[HSE06-D3(BJ)] clean α-Al2O3(0001) surface, band of the antisymmetric Al-O stretch of O bonded to three Al and Mo (the higher in wavenumber of 2 such; one mode per cell) at the reacting site after the step MoF6 → MoF5* + F*, 1.4 nm² cell (remark: the product may have lower forms): mean length of the stretching bonds = 1.839 Å